r²SCAN+rVV10 with HSE06 band edges run on KInBr3 in P-3, Se on Br's site, site 6g at 0.09 0.39 0.12, in the growth that favours it most finished: E_form (E_F at midgap) = 1.15 eV
HSE06 hybrid DFT run on Mg4TeSe2S in P-4m2, Li on Mg's site, site 2g at 0 0.5 0.15 (remark: further charges may be stable) finished: (1-/0) charge transition level above the VBM = 0.71 eV, (1-/0) charge transition level below the CBM = 2.15 eV
r²SCAN with HSE06 band edges run on chalcopyrite ZnSiAs2 in I-42d, Si vacancy, in the growth that favours it most (remark: further charges may be stable) finished: E_f(q = +2, E_F = E_VBM) = 1.61 eV, E_f(q = +1, E_F = E_VBM) = 1.75 eV, E_f(q = 0, E_F = E_VBM) = 2.17 eV, E_f(q = -2, E_F = E_VBM) = 4.28 eV, E_f(q = -3, E_F = E_VBM) = 5.46 eV, E_f(q = -4, E_F = E_VBM) = 7.06 eV
r2SCAN meta-GGA run on orthorhombic In5Rh2Ba in Immm, orthorhombic, (010)-oriented surface, 2 In termination above BaRh2In finished: surface relaxation Δz of the outer In atoms (relative to the slab center, outward positive) = -0.12 Å
HSE06 hybrid DFT run on corundum (Al2O3), Cl_O (remark: the host may rearrange around Cl_O(-1)) finished: magnetic moment (q = -1) = 0 μB
r2SCAN meta-GGA run on Heusler InZrAu2, (100)-oriented surface, 2 Au termination above ZrIn finished: E_vac − E_F = 4.81 eV
r2SCAN meta-GGA run on orthorhombic VGaMg2N4 in Pmn21, orthorhombic, (010)-oriented surface, Mg2N2 termination above GaVN finished: surface formation energy = 1.36 J/m²
r²SCAN+rVV10 run on chalcopyrite CdGeAs2, (101)-oriented surface, a half-occupied layer of As termination above Cd, from the bulk band edges finished: electron affinity (EA) = 4.43 eV
r²SCAN+rVV10 with HSE06 band edges run on monoclinic CsTeSe3 in P21/c, monoclinic, N_Se, Wyck. 4e, frac. coords [0.12, 0.6, 0.47] (remark: further charges may be stable) finished: no. of unpaired electrons for defect charge 0 = 1, no. of unpaired electrons for defect charge -1 = 0.00
r2SCAN meta-GGA run on rhombohedral GaTi6N in R-3, rhombohedral, (3-2-12)-oriented surface, 2 Ti termination above Ti2GaN finished: E_vac − E_F = 3.66 eV
HSE06 hybrid DFT run on rhombohedral perovskite AlLaO3, nearest-neighbor V_La–Ca_La pair (remark: the host may rearrange around Ca_La–v_La(0)) finished: pairing energy for (Ca_La–V_La)⁰ formed from Ca_La⁰ + V_La⁰ (energy cost of separating the pair) = 1.25 eV
r2SCAN meta-GGA run on C15 Laves phase BaPd2 in Fd-3m, (110) surface, ending in BaPd over Pd finished: E_vac − E_F = 2.16 eV
r²SCAN with HSE06 band edges run on antifluorite Mg2Ge, Cu_Mg finished: (1-/0) charge transition level above the VBM = 0.02 eV, (1-/0) charge transition level below the CBM = 0.49 eV
r²SCAN with HSE06 band edges run on tetragonal BaGe2P2 in P42mc, tetragonal, Se_P finished: (0/1+) charge transition level above the VBM = 1.24 eV, (0/1+) charge transition level below the CBM = 0.01 eV
r2SCAN meta-GGA run on zinc-blende GaP in F-43m, cubic, nearest-neighbor H_i–S_P pair finished: (0/2+) charge transition level above the VBM = 0.36 eV
r²SCAN+rVV10 run on Ga2HfBr6 in P-31m finished: enthalpy of formation = -1.10 eV per atom
r2SCAN meta-GGA run on double perovskite IrCaBa2O6, (100)-oriented surface, CaIrO4 termination above O, from the bulk band edges finished: electron affinity (EA) = 4.09 eV
HSE06 hybrid DFT run on monoclinic MoYO4 in C2/c, monoclinic, (11-1)-oriented surface, a half-occupied layer of O termination above Mo, from the bulk band edges finished: ionisation energy = 6.85 eV
r2SCAN meta-GGA run on AgCuGeSe3 in Cc, (110) surface, ending in Se over Cu and, on the other side, ending in Cu over Se finished: surface energy averaged over both terminations = 0.34 J/m², azimuthally averaged mean surface stress (tensile > 0) = -0.1 N/m
r2SCAN meta-GGA run on MoSi2-type Hf2Cu in I4/mmm, (103) surface, ending in Hf2Cu over Hf2Cu finished: surface formation energy = 1.95 J/m²
r2SCAN meta-GGA run on tetragonal MgBa2Si2O7, self-trapped electron (remark: no self-trapped carrier was found) finished: energy gain of the trapped state over the delocalized state = 0.00 eV
r2SCAN meta-GGA run on monoclinic Ni8Co3 in C2/m, monoclinic, (31-2)-oriented surface, Ni8Co3 termination above Ni8Co3 finished: E_vac − E_F = 4.95 eV
r²SCAN+rVV10 run on KNbOCl4 in C2 finished: layer height h from lowest to highest nucleus = 3.35 Å, layer-to-layer distance in the crystal = 5.79 Å, minimum interatomic separation between neighbouring layers = 3.58 Å
r²SCAN+rVV10 with HSE06 band edges run on La3CuSnSe7 in P63, Sn on La's site finished: (0/1+) charge transition level above the VBM = 0.30 eV, (0/1+) charge transition level below the CBM = 1.88 eV, (1-/0) charge transition level above the VBM = 0.45 eV, (1-/0) charge transition level below the CBM = 1.73 eV